Calculated properties

compound & system & method & remark & E − E_start at s = 4.26 Å [meV per 5-atom cell] \\
\hline
α-In2Se3-type monolayer GaInS3 (S-Ga-S-In-S, bottom to top) & uniform switching at fixed lattice from fourfold-below, sixfold-above, s = path length summed over all atoms, polar form having its fourfold metal below & r2SCAN+rVV10 & not checked against measurements & 557.6 \\